Simulation summary

GGA-PBEsol gives Al4CoPtRh2 in R-3m (-1% equibiaxial strain in (0001)) a total magnetic moment per atom of 0.11 μB per atom.
r²SCAN gives Ag5Co4Nb in P4/mmm a total magnetic moment per atom of 0.74 μB per atom.